DFT results

Crystal; System; Functional; Remark; Energy required to break the bond at T = 0 K [eV]
reaction In(SiCl₃)Cl₂(g) → InCl₂(g) + SiCl₃(g); -; ωB97M-V//ωB97X-D3(BJ); not checked against measurements; 2.57
reaction W(CO)₄(PH₃)(g) → W(CO)₄(g) + PH₃(g); -; B2GP-PLYP-D3(BJ)//ωB97X-D3(BJ); not checked against measurements; 1.79
cleavage of the AsH₂–O bond in gas-phase As(O)H₂; -; B2GP-PLYP-D3(BJ)//ωB97X-D3(BJ); not checked against measurements; 3.16
gas-phase dissociation AuMe3(PMe3) → AuMe3 + PMe3; -; r2SCAN-D4//ωB97X-D3(BJ); not checked against measurements; 1.88
gas-phase dissociation SiCl3(OiPr) → SiCl2(OiPr) + Cl; -; ωB97M-V//ωB97X-D3(BJ); not checked against measurements; 4.90
reaction BH(NH₃)(g) → BH(g) + NH₃(g); -; r2SCAN-D4//ωB97X-D3(BJ); "not checked against measurements; a ground state's spin is unsure"; 1.15
cleavage of the InBrI–Br bond in gas-phase InBr₂I; -; B2GP-PLYP-D3(BJ)//ωB97X-D3(BJ); not checked against measurements; 3.09
gas-phase dissociation Rh(iPr-amd)(CO)2 → Rh(CO)2 + iPr-amd; iPr-amd: N,N'-diisopropylacetamidinato; r2SCAN-D4//ωB97X-D3(BJ); not checked against measurements; 3.97
the gas-phase dissociation Ir(EtCp)(C2H4) → Ir(C2H4) + EtCp; -; ωB97M-V//ωB97X-D3(BJ); not checked against measurements; 3.95
gas-phase dissociation SnMe2I → SnMeI + CH3; -; r2SCAN-D4//ωB97X-D3(BJ); not checked against measurements; 1.34
cleavage of the SiClBr₂–Br bond in gas-phase SiClBr₃; -; PBE0-D3(BJ)//ωB97X-D3(BJ); not checked against measurements; 3.73
cleavage of the V(SiH₃)Cl₂–Cl bond in gas-phase V(SiH₃)Cl₃; -; PBE0-D3(BJ)//ωB97X-D3(BJ); not checked against measurements; 3.42
gas-phase dissociation Si(iPr)F3 → SiF3 + iPr; -; CCSD(T)//ωB97X-D3(BJ); not checked against measurements; 4.05
the gas-phase dissociation SbH2Cl → SbH2 + Cl; -; ωB97M-V//ωB97X-D3(BJ); not checked against measurements; 3.20
the gas-phase dissociation AlCl3(thf) → AlCl3 + THF; thf: tetrahydrofuran; ωB97M-V//ωB97X-D3(BJ); not checked against measurements; 1.60
gas-phase dissociation SiCpCl → SiCp + Cl; -; r2SCAN-D4//ωB97X-D3(BJ); not checked against measurements; 4.46
the gas-phase dissociation HOCl → OH + Cl; -; CCSD(T)//ωB97X-D3(BJ); not checked against measurements; 2.30
gas-phase dissociation AuMe → Au + CH3; -; CCSD(T)//ωB97X-D3(BJ); not checked against measurements; 2.67
gas-phase dissociation SiH3(OtBu) → SiH2(OtBu) + H; -; PBE0-D3(BJ)//ωB97X-D3(BJ); not checked against measurements; 3.69
cleavage of the CI–H bond in gas-phase CHI; -; r2SCAN-D4//ωB97X-D3(BJ); "not checked against measurements; a ground state's spin is unsure"; 3.29
cleavage of the MoO–F bond in gas-phase MoOF; -; B2GP-PLYP-D3(BJ)//ωB97X-D3(BJ); not checked against measurements; 6.05
cleavage of the SiHI₂–H bond in gas-phase SiH₂I₂; -; PBE0-D3(BJ)//ωB97X-D3(BJ); not checked against measurements; 3.47
gas-phase dissociation Ta(OMe)3 → Ta(OMe)2 + OCH3; -; ωB97M-V//ωB97X-D3(BJ); "not checked against measurements; a ground state's spin is unsure"; 4.69
gas-phase dissociation Ni(MeCp)(allyl) → Ni(MeCp) + allyl; -; ωB97M-V//ωB97X-D3(BJ); not checked against measurements; 2.91